Computed values

| compound | symmetry | case | functional | remark | highest Γ-point phonon frequency [cm⁻¹] |
|---|---|---|---|---|---|
| rhombohedral CdMg2O6Zn3 | R3 | under uniaxial strain of +2.4% in the [0001] direction, other dimensions fixed | DFT (PBEsol) | without LO-TO splitting | 553 |